Computed values

* the gas-phase reaction SiCl3(OH) → SiCl2(OH) + Cl: ωB97M(2)//PBE0-D3(BJ) enthalpy of bond dissociation at 298 K 469.8 kJ mol⁻¹
* Si(110), H-capped at every top Si atom, with Cl in place of 4.8 H per nm², removal of one surface atom as SiCl(g), lateral cell area of 1.25 nm²: rev-vdW-DF2//r²SCAN+rVV10 (remark: not checked against measurements; an upper bound) energy of removal at the most favourable site found, using surface ligands where any are needed 5.04 eV
* 4H-carborundum, nearest-neighbor Al_Si–O_i pair, 4H polytype, charge 0, spin 1/2, on the quasi-cubic site of Si, about Cs symmetry, nucleus: C with 1 O at 1.37 Å, 2 Si at 1.82 Å and 1 Al at 2.36 Å, with the most spin: r²SCAN on HSE06 geometries (remark: in a test radical the isotropic part was over 25% off the all-electron value) isotropic ¹³C hyperfine coupling constant 129 MHz, b(¹³C) (where A∥ = a + 2b) 68.7 MHz
* gaseous SCl3, name: sulfur trichloride: binary-encounter-Bethe (BEB) theory on Hartree-Fock orbitals with an ωB97M-V threshold (remark: not checked against measurements) Maxwellian EII rate coefficient at kT_e = 2 eV 2.3e-16 m³/s, Maxwellian EII rate coefficient at kT_e = 3 eV 2.1e-15 m³/s, Maxwellian EII rate coefficient at kT_e = 5 eV 1.5e-14 m³/s, Maxwellian EII rate coefficient at kT_e = 10 eV 8.4e-14 m³/s
* unsupported (010) nanosheet comprising 6 cationic layers of m-Hf0.5Zr0.5O2 (P21/c), alternating Hf and Zr planes, 2 NH3 adsorbed per 27 Å² cell on each surface: r²SCAN+rVV10 (remark: not checked against measurements; sensitive to the arrangement of H) average cation–NH2 bond length for NH2 coordinated to 2 cations on the lower-vacuum-level face 2.25 Å, average Bader charge q(NH2) at sites with 2 nearest-neighbour cations on the face of lower vacuum level -0.61 e, average bond distance d_avg on the lower-vacuum-level face for NH3 coordinated by 1 cation 2.41 Å, average Bader charge q(NH3) at sites with 1 nearest-neighbour cation on the face of lower vacuum level 0.06 e, average metal–oxygen bond distance for O bonded to 2 cations on the side with the lower vacuum level 2.03 Å, average Bader charge QB of oxygen with 2 neighbouring cations at the face where the vacuum level is lower -1.28 e
* the aqueous cleavage of the Si-N bond of Si(NH2)F2-N(SiH3)2 (a cluster model of silicon nitride) by F⁻, 3 further explicit waters, etchant at 1 mol/L, associative path: ωB97M-V/C-PCM//B3LYP-D4 (remark: this method missed its lab check; the change with temperature is unreliable; probably overstates the barrier, as another protonated group would leave first; ωB97M-V's Si-N barriers are far below those from measured etch rates) decadic logarithm of the Eyring–Polanyi rate per bond in s⁻¹ at 80 °C with etchant at 1 mol dm⁻³ 2.2
* MoOBr adsorbed on Mo/N-terminated β-Mo2N(001): RPBE//rev-vdW-DF2 (remark: the same calculation in rev-vdW-DF2 missed its lab check) surface binding energy of the adsorbate, Eb (negative if bound) -4.47 eV, formation energy (reference phases: Mo(s), HBr(g), H2O(g), H2(g)) -1.79 eV
* gaseous GeCl3(Me-amd), name: trichloro(N,N'-dimethylacetamidinato)germane: binary-encounter-Bethe (BEB) theory on Hartree-Fock orbitals with an ωB97M-V threshold (remark: not checked against measurements) peak total electron-impact ionisation cross-section 25.2 Å², electron energy at the ionization cross section maximum 74 eV
* gas-phase reaction GaMe2(CH2tBu) → GaMe2 + CH2tBu: ωB97M(2)//PBE0-D3(BJ) (remark: not checked against measurements) enthalpy of bond dissociation at 298 K 310.6 kJ mol⁻¹
* HfSiO4 (hafnium(IV) silicate) in I4_1/amd, V_Si, spin magnetic moments of 1 and 2 μB in charge states -1 and -2, respectively, metastable in charge state -1: HSE06 (remark: may be a broken-symmetry spin state; one charge is never the lowest (negative U); the spin is unsure) (-/2-) defect level above the top of the valence band 2.27 eV, (-/2-) defect level below the bottom of the conduction band 4.97 eV
* OH-terminated amorphous SiO2 (4.1 OH nm⁻²), reaction O-H* + ZrCp(NMe2)3 → O-Zr(NMe2)3* + CpH (ZrCp(NMe2)3 = (cyclopentadienyl)tris(dimethylamido)zirconium), at a gas pressure of 10 Pa, in a 1.45 nm² simulation cell: transition-state theory on rev-vdW-DF2//r²SCAN+rVV10 (remark: this method missed its lab check on sticking probabilities; a lower path may exist; one patch of a glass that a learned potential made; the saddle may be that of another motion; the slab has a lower form; with estimated vibrations) log10[k(250 °C)/s⁻¹] for the adsorbed precursor state reacting -3.5
* P21/c HfO2 with 12.5% of the cations replaced by Ti, fully relaxed Hf28Ti4O64 supercell, one special quasi-random structure: r²SCAN+rVV10 direction-averaged clamped-strain static permittivity 19.8, lowest principal clamped static permittivity ε^S 15.4, intermediate principal component of the static permittivity tensor (clamped) 21.0, largest principal static relative permittivity ε^S 22.9
* amorphous In-Ga-Zn oxide (In:Ga:Zn = 4:1:1), H atom (neighbours In at 2.05 Å (which has 4 O), In at 2.06 Å (4 O), In at 2.32 Å (5 O); nearest O at 2.62 and 2.62 Å) at an O vacancy holding two H (charge 0; as two H on metals; the missing O was bonded to 4 In; nearest metals In at 2.2 Å, In at 2.2 Å, In at 2.2 Å, In at 2.3 Å and In at 3.7 Å): LAK on r²SCAN geometries (remark: such values missed their lab check, which had only other elements; a learned potential made the glass; includes a lasting rearrangement of the glass) ²H quadrupolar coupling constant (C_Q) 0.027 MHz, electric field gradient asymmetry parameter 0.54
* one added water molecule (whole or as two hydroxyls) in amorphous In-Zn oxide (In:Zn = 1:3), at a site beside a void where it rests at charge 0 as two hydroxyls, with O bonded to Zn at 2.00 Å, Zn at 2.20 Å, In at 2.30 Å, and O bonded to Zn at 2.04 Å, Zn at 2.15 Å, Zn at 2.19 Å, Fermi level at the conduction band minimum, against water vapour: HSE06 (relaxed in HSE06) (remark: a learned potential made the glass; not checked against measurements, and a related check on crystals missed; without dispersion; one site in one model) defect formation energy E^f[X^q] for q = 0 -0.81 eV
* AbbA CbA structure of the antiparallel (AP) bilayer with HfS2 above GaS, site letters run upward, cations lowercase and anions uppercase, layers constrained to equal in-plane lattice constants: rev-vdW-DF2 with spin-orbit coupling (remark: not checked against measurements) E_VBM relative to the top-surface vacuum level, at k = Γ + 0.20(K − Γ) -6.311 eV, share of the VBM partial charge density in layer 1 from the bottom 82 %, share of the VBM partial charge density in layer 2 from the bottom 18 %, M-point conduction-band minimum (CBM) measured from the upper-surface vacuum level -5.378 eV, wavefunction weight on layer 1 from the bottom at the conduction band edge Ec 1 %, wavefunction weight on layer 2 from the bottom at the conduction band edge Ec 99 %
* W2C (tungsten hemicarbide) in P-31m, vacancy-assisted Ag migration, replacing tungsten, with a tungsten-site vacancy as its partner: RPBE on r²SCAN geometries (remark: not checked against measurements; activation energies built on it missed their lab check) migration energy along [001] 3.24 eV, upper bound on the migration barrier for three-dimensional diffusion 3.32 eV, peak energy of the highest impurity–vacancy exchange step, measured from the most strongly bound impurity–vacancy pair 2.45 eV
* interstitial O at the asymmetric 22° grain boundary (10 -9 -1 7)/(5 -11 6 7) in hcp Ru, site ranked 40 of 136 from the most stable by a learned potential, 0.84 solute atoms per nm²: LAK + Landauer transport (remark: the same calculation in r2SCAN missed its lab check on pure metals' clean boundaries) added area-specific resistance vs. the undoped boundary 0.029 fΩ m², areal resistance 0.693 fΩ m², ⟨R⟩ for electrons impinging from the (10 -9 -1 7) grain 51.9 %, ⟨R⟩ for electrons impinging from the (5 -11 6 7) grain 53.0 %, ballistic Landauer conductance per unit area 0.7569 ×10¹⁵ S/m²
* amorphous phase of In-Ga-Zn-O with 4:2:3 cation stoichiometry, O atom (neighbours Zn at 1.98 Å (which has 4 O), In at 2.06 Å (4 O), In at 2.18 Å (6 O), In at 2.20 Å (6 O); 3.22 Å from the defect) at an O vacancy (charge +1; the missing O was bonded to 3 In and 1 Zn; nearest metals Zn at 2.0 Å, In at 2.1 Å, In at 2.5 Å, In at 3.0 Å and Zn at 3.6 Å): r2SCAN (remark: a learned potential made the glass; it may ionize in a larger cell; this form is never the stable one in HSE06) local s spin magnetization inside the PAW sphere 0.004 electrons, p-electron spin moment of the atom within its PAW sphere 0.033 electrons
* the aqueous cleavage of the Ga-P bond of Ga(OH)2(H2O)-PH2 (a cluster model of GaP) by water, no further explicit waters, etchant at 1 mol/L, hydrolysis: r²SCAN-D4/SMD//B3LYP-D4 (remark: this method missed its lab check; the metal has fewer neighbors than in many solids, so may react far more easily than its film; the metal may hold too few waters; ωB97M-V's barriers on metals are below measured ones) maximum Gibbs energy rise from the reactants or any minimum to a later transition state at 25 °C 64.3 kJ mol⁻¹, log10(k_Eyring/s⁻¹) per bond at 25 °C in pure water 1.5
* OH-terminated amorphous InGaZnO4 (6.9 OH nm⁻²), reaction HfCl4 → HfCl3* + Cl* at a full inhibitor layer of (dimethylamino)trimethylsilane (bound by SiMe3(NMe2) + H* → SiC3H9* + C2H7N; 3.4 per nm²), at a gas pressure of 10 Pa, in a 1.16 nm² simulation cell: transition-state theory on r²SCAN+rVV10 (remark: not checked against measurements; from a constrained structure, not a true saddle; one patch of a glass that a learned potential made; the slab has a lower form; with estimated vibrations) log10 A (s⁻¹), reaction from the adsorbed state, 250 °C 10.6, log10[k(250 °C)/s⁻¹] for the adsorbed precursor state reacting -2.5
* gaseous ZnCl(NSi2H6), name: chloro(disilylamido)zinc: B2GP-PLYP-D3(BJ)//ωB97X-D3(BJ) (remark: not checked against measurements) VIE 9.72 eV, adiabatic IP 9.20 eV, electron affinity E(optimized neutral) − E(optimized anion) 0.98 eV, anion VDE 2.41 eV
* a-SiO2 with OH:Si = 1:6 (Si36O75H6 cell), reaction Si-OH + H2 → Si-H + H2O of one molecule with one Si-OH bond, for a representative 1.62 Å bond between the Si under attack (bound to 4 O) and the leaving-group O (bound to 1 H and 1 Si, bond angle 124°): r²SCAN+rVV10 (remark: the glass is a bond-switching model) zero-point contribution to the precursor-state energy (referenced to the gas-phase molecule and pristine glass) 0.08 eV, zero-point correction to ETS, with the free gas and the empty glass as reference 0.12 eV, ZPVE correction to the reaction energy (free molecule and guest-free glass as reactants, by-product released to the gas phase) 0.16 eV
* a free-standing (100) film of 6 cation layers cut from β (C2/m) Ga2O3, indexed on a 12.2 × 3.0 × 5.8 Å cell, 2×1 cell, with 2 NH3 taken up on each face per 35 Å² cell: r²SCAN+rVV10 (remark: the same calculation in HSE06 missed its lab check; some molecules are loosely bound and turn easily; sensitive to the arrangement of H; the k-mesh can miss a band edge) bulk-referenced ionization potential (average of the two surfaces) 5.20 eV
* amorphous Si3N4 with 4.3 NH2 and 4.3 NH per nm², (cyclopentadienyl)tris(dimethylamido)hafnium adsorbed on a full inhibitor layer of methanesulfonic acid (bound by MeSO3H + NH2* → CH3SO3* + NH3; 3.4 per nm²), 1.16 nm² cell: transition-state theory on r²SCAN+rVV10 (remark: not checked against measurements; one patch of a glass that a learned potential made; the slab has a lower form; with estimated vibrations) Ea(molecular desorption, 250 °C) in the Arrhenius rate law 0.69 eV, log10 of the pre-exponential factor for molecular desorption in s⁻¹ at 250 °C 19.1, log10 of the rate coefficient for molecular desorption in s⁻¹ at 150 °C 10.8, log10 of the rate coefficient for molecular desorption in s⁻¹ at 250 °C 12.4
* aqueous conversion of [Ni(C2H8N2)(OH)(H2O)3]⁺ (octahedral, triplet, ligand bound by 2 amine N) to [Ni(C2H8N2)(OH)(H2O)]⁺ (square planar, singlet, ligand bound by 2 amine N), balanced by liquid water; ligand, in any protonation state: ethylenediamine: PBE0-D3(BJ)/SMD//B3LYP-D4 with no outer waters (remark: not checked against measurements) ΔG°(25 °C) 37.0 kJ mol⁻¹
* gaseous GeMe3(NEt2), name: (diethylamino)trimethylgermane: binary-encounter-Bethe (BEB) theory on Hartree-Fock orbitals with an ωB97M-V threshold (remark: not checked against measurements) Maxwellian EII rate coefficient at kT_e = 2 eV 7.5e-16 m³/s, Maxwellian EII rate coefficient at kT_e = 3 eV 5.1e-15 m³/s, Maxwellian EII rate coefficient at kT_e = 5 eV 3.2e-14 m³/s, Maxwellian EII rate coefficient at kT_e = 10 eV 1.7e-13 m³/s
* O vacancy with added F near the amorphous Al2O3/amorphous InGaZnO4 interface, within non-crystalline InGaZnO4, 2.4 Å from interface no. 1: r2SCAN (remark: one site in one model; a nearby site is lower; a lower state of another sort isn't counted; a lower structure may be missing; not checked against measurements) DFT reaction energy of passivation against F2 molecules, EF at mid-gap in amorphous InGaZnO4 (negative values exothermic) -4.06 eV, reaction energy of passivation by HF with release of 1/2 H2, Fermi level at midgap of amorphous InGaZnO4 (negative = exothermic) -1.24 eV
* 5-layer stack of WSe2 in AbA BcB CaC BcB CbC stacking, stacking listed bottom to top, anions in uppercase: LDA (remark: not checked against measurements) VBM energy with the top-side vacuum level set to zero -5.040 eV, EC − E_vac,top -4.076 eV
* wurtzite AlN with Sc on 8.33% of the cation sites, (0001) film at +1% biaxial strain, one quasi-random Al44Sc4N48 cell: r²SCAN+rVV10 average Bader charge per Al atom 2.50 e, average Bader charge per Sc atom 1.89 e, average Bader charge per N atom -2.45 e
* gas-phase dissociation InMe(dmp)⁺ → In(dmp) + CH3⁺, dmp: 3-dimethylaminopropyl: ωB97M-V//ωB97X-D3(BJ) (remark: not checked against measurements) ΔE_diss(0 K) 6.14 eV
* gas-phase reaction Ge(NMe2)(OiPr)3 → Ge(OiPr)3 + NMe2: a collision-limit estimate on r²SCAN-D4//PBE0-D3(BJ) (remark: not checked against measurements) upper bound on log10(k∞/s⁻¹) at 200 °C -10.6, upper bound on log10(k∞/s⁻¹) at 300 °C -5.2, upper bound on log10(k∞/s⁻¹) at 400 °C -1.4
* Pb3 Pd5 in C2/c, DFT structure at the r2SCAN level, a axis longest and c shortest: LAK + Boltzmann transport with a constant mean free path (remark: not checked against measurements) orbital contribution to the transverse MR ratio (3-axis avg., B·λ = 100 T·nm) 6.4 %, orbital contribution to the transverse MR ratio (3-axis avg., B·λ = 1000 T·nm) 130 %, orbital Δρ∥/ρ0 averaged over three axes at Bℓ = 100 T·nm 3.7 %, orbital Δρ∥/ρ0 averaged over three axes at Bℓ = 1000 T·nm 50 %